Simulation summary

formula; theory; interfacial separation [Å]
Re(0001) coating on paratellurite-structured TeO2(101); r²SCAN+rVV10; 1.83
Pt3Sn(111) coating on Ti-terminated tetragonal perovskite-structured PbTiO3(100); r²SCAN+rVV10; 2.29
K(110) coating on rock salt-structured ZrC(110); r²SCAN+rVV10; 2.43
Tl(0001) coating on β-YF3-structured YF3(111); r²SCAN+rVV10; 2.28
Pd(001) on AlN(10−10) (wurtzite structure); r²SCAN+rVV10; 2.03
Pt(111) on Ga2O3(01−12) (corundum structure); r²SCAN+rVV10; 2.02
Ti(0001) on TiO2(001) (anatase structure); r²SCAN+rVV10; 1.11
Pd(111) coating on zircon-structured ScPO4(100); r²SCAN+rVV10; 2.00
Mg(0001) coating on Hf-terminated orthorhombic perovskite-structured SrHfO3(010); r²SCAN+rVV10; 1.95
TiAl(101) on Si3N4(0001) (β-silicon nitride structure); r²SCAN+rVV10; 1.84
Ru(0001) on GeO2(100) (rutile structure); r²SCAN+rVV10; 1.65
Ta(110) on W2C(111) (ζ-Fe2N structure); r²SCAN+rVV10; 1.72
Ta(110) on LiCl(001) (rock salt structure); r²SCAN+rVV10; 2.02
In(101) coating on X1 oxyorthosilicate-structured La2SiO5(−101); r²SCAN+rVV10; 2.28
W(110) coating on O-terminated delafossite-structured PdCoO2(0001); r²SCAN+rVV10; 1.62
Pt(111) on B-ended MgB2(0001) (aluminium diboride structure); r²SCAN+rVV10; 1.93